How well do first-principles methods describe LiMnO4·3H2O (P63mc)?

Density. Experiment gives 2.06 g/cm³. Calculations give 2.179 g/cm³ with derived from the RPA on the volume (on r2SCAN's orbitals), 2.28 g/cm³ with r2SCAN+rVV10 and 2.19 g/cm³ with r2SCAN.